Calculated properties

Crystal & Space group & Functional & Average Al-site bond length (6 nearest neighbors) [Å] \\
\hline
Al2InN3 & C2/m & PBEsol & 2.114 \\